Simulation summary

According to HISS, hcp Co [P6$_{3}$/mmc] (-0.8% uniaxial strain along [1-100]) has a total magnetic moment per atom of 1.97 μB/atom. As measured, unstrained Co (hcp, P63/mmc) has a saturation moment per atom of 1.7 μB.